Computed values

Within r²SCAN, Mg3Ni2Sn intermetallic [Fd-3m] is found to have an interband ε2 (3 eV) of 12 and an interband ε2 (5 eV) of 4.9.
Within r²SCAN, Sr2Pd4InSn intermetallic [P-3m1] is found to have an interband ε2 (0.5 eV) of 25, an interband ε2 (0.75 eV) of 10, an interband ε2 (1 eV) of 7.1, an interband ε2 (1.25 eV) of 7.7, an interband ε2 (1.5 eV) of 4.1 and an interband ε2 (2 eV) of 6.1.